Simulation summary

* AlRu3Nb2 (space group Cmmm, no. 65): r2SCAN reflectance (450 nm) 58 %, reflectance (550 nm) 56 %, reflectance (633 nm) 52 %, reflectance (650 nm) 52 %
* Sr2ScPuO6 (space group P21/c): HSE06 calculated least direct gap 2.84 eV